DFT results

Ru substitutionals on Ti sites at the (131) TB in C54 TiSi2 (1.37 solute atoms per nm², with a the shortest axis and c the longest) was studied in DFT-r2SCAN (remark: not checked against measurements), where its E_seg (best site, relative to the matching site in bulk TiSi2, negative if bound) equals -0.26 eV.
The recoil ejection of Cl from the surface of initially bare TiN(111), ending in Ti, then modified (N replaced by 3 Cl: 1.1 per nm²) (topmost Cl, bonded to 3 Ti atoms of the slab, initial velocity along the outward normal, 0.93 nm² supercell, T = 0 K) was studied in DFT-r2SCAN, where its mean length of its Cl–Ti bonds with the surface prior to the kick equals 2.51 Å, its initial Bader charge of the Cl recoil atom equals -0.73 e and its mean Bader charge on the bonded Ti neighbors before the kick equals 1.21 e.